{"compound": "zincblende silicon carbide", "system": "Zn_Si defect", "method": "DD-RSH-CAM", "remark": "a charge may not be stable", "maximum stable charge state, q_max [e]": 1, "lowest stable defect charge state [e]": -2}
{"compound": "free-standing (100) slab of antipolar orthorhombic (Pbca) ZrO2 with 6 cation layers", "system": "planes indexed using lattice constants 10.1, 5.3, 5.1 Å, after adsorption of 1 HCl on each face of the 27 Å² cell", "method": "HSE06 on r2SCAN+rVV10 geometries", "remark": "not checked against measurements; sensitive to the arrangement of H", "absolute value of the vacuum-level discontinuity across the film [eV]": 0.00, "shift in bulk-based ionization potential from the bare-slab value (averaged over both surfaces) [eV]": 0.64}
{"compound": "gaseous Ir(SiH2Cl)Cl2", "method": "ωB97M-V//ωB97X-D3(BJ)", "multiplicity of the most stable spin state": 3}
{"compound": "gaseous SiMe3(tBu)", "system": "name: (tert-butyl)trimethylsilane", "method": "ωB97X-D3(BJ)", "minimum Si–C distance between central atom and ligand [angstrom]": 1.877, "max. central atom-ligand distance d(Si-C) [angstrom]": 1.898, "smallest ∠(C–Si–C) [degrees]": 109, "widest C–Si–C angle [degrees]": 110}
{"compound": "anatase TiO2 co-doped with 1 Sc on Ti and 1 F on O sites per 16 formula units", "system": "zero-stress geometry, most favorable configuration found, SG Pmm2, directions from the ideal anatase cell, a ≤ b", "method": "PBEsol on r2SCAN+rVV10 geometries", "remark": "this method missed its lab check", "aa component of the electronic dielectric tensor": 6.38, "ε^∞_bb": 6.63, "optical-frequency dielectric constant for E ∥ c": 6.01}
{"compound": "TiN(100) surface without adsorbates", "system": "recoil ejection of N from the surface, PKA: outermost N with 5 N–Ti bonds to the surface, E_PKA = 9.635 eV, direction: outward normal, cell: 0.71 nm², temperature: 0 K, one trajectory", "method": "r2SCAN molecular dynamics", "pull-back force on N at 4.76 fs [eV/Å]": 3.16, "pull-back force on N at 9.96 fs [eV/Å]": 4.24, "pull-back force on N at 14.99 fs [eV/Å]": 4.71, "pull-back force on N at 22.7 fs [eV/Å]": 3.15, "pull-back force on N at 33.5 fs [eV/Å]": 1.64, "pull-back force on N at 45.77 fs [eV/Å]": 0.55}
{"compound": "aqueous cleavage of the Ge-Si bond of Ge(OSiH3)(SiH3)2-SiH3 (a cluster model of SiGe under its native oxide) by F⁻", "system": "3 additional explicit water molecules, 1 M etchant, associative mechanism", "method": "r2SCAN-D4/SMD//B3LYP-D4", "remark": "this method missed its lab check", "free energy of the pre-reaction complex with respect to the isolated reactants at 25 °C [kJ/mol]": 13.7, "Gibbs energy change from the separated reactants to the first intermediate (adduct) at 25 °C [kJ/mol]": 22.6, "ΔG of the second intermediate vs. separated reactants (bond broken, new group bound to the center, 25 °C) [kJ/mol]": 144.3, "ΔG(separated reactants → H-transfer TS3) at 25 °C [kJ/mol]": 134.9, "Gibbs free energy of the product complex relative to the separated reactants at 25 °C [kJ/mol]": 13.9}
{"compound": "the gas-phase reaction AlH2(iPr-amd) → AlH2(CH3) + CH3CH(CH3)NC(CH3)NCHCH3", "system": "iPr-amd: N,N'-diisopropylacetamidinate", "method": "transition-state theory on ωB97M(2)//PBE0-D3(BJ) with Lindemann falloff", "remark": "the same calculation in ωB97M-V missed its lab check on main-group rates; the saddle lies below the separated products; a bond opens before this saddle, over an unknown barrier", "log k upper limit (base 10, k in s⁻¹) at 300 °C and 100 Pa N2": -8.5}
{"compound": "monoclinic Mo3Al8", "space_group": "C2/m, #12", "method": "RPBE//rev-vdW-DF2", "ΔHf(298 K), harmonic approximation [eV/atom]": -0.315}
{"compound": "ion-pair dissociation of gaseous Ba(OH) into Ba⁺ and OH⁻ by electron impact", "method": "B2GP-PLYP-D3(BJ)//ωB97X-D3(BJ)", "remark": "not checked against measurements", "thermochemical threshold at 0 K [eV]": 7.86}
{"compound": "amorphous SiO2 with a methylated surface, used as a model of SiOCH, having 2.8 Si-CH3 and 1.4 OH per square nanometer", "system": "tricarbonyl(trimethylenemethane)ruthenium adsorbed on a full inhibitor layer of (dimethylamino)trimethylsilane (bound by SiMe3(NMe2) + H* → SiC3H9* + C2H7N; 0.7 per nm²), 1.45 nm² supercell", "method": "rev-vdW-DF2//r2SCAN+rVV10", "remark": "not checked against measurements; one patch of a glass that a learned potential made; the slab may have a lower form", "molecular adsorption energy, E(surface + molecule) − E(surface) − E(molecule) [eV]": -0.48}
{"compound": "Mg impurity replacing Hf at the 180° DW on (010) in the polar o-phase (Pca2_1) of Hf0.5Zr0.5O2", "system": "Pbca-like wall with tetragonal mode reversed and polar layers in registry, layered cation order along c, q = -2, defect at (0, 0, 0) in the nonpolar parent cell, one defect per 53 Å² of wall, wall motion with O passing through the cation plane", "method": "HSE06 on r2SCAN+rVV10 geometries", "remark": "not checked against measurements; uncorrected for its images' field, which can attract the wall", "energy barrier for the domain wall to step through the defect in the easier direction [eV]": 0.995, "migration barrier for the domain-wall step through the defect, harder direction [eV]": 1.036, "overall energy barrier for the domain wall to pass the defect, easier direction [eV]": 1.002, "ΔE_barrier for the DW to pass the defect, overall, harder direction [eV]": 1.036}